palladium silicide Pd2Si (P-62m, no. 189), In solute, rich limits from the elemental reference phases or the onset of spontaneous vacancy formation, neglecting secondary compound phases / r2SCAN (remark: this method missed its lab check; this route is in doubt) / activation energy for Pd-vacancy-mediated diffusion at equilibrium under Pd-rich conditions, referenced to the most stable site: 5.45 eV / Q (V_Pd mechanism, equilibrium, Si-rich, from the most stable site): 1.54 eV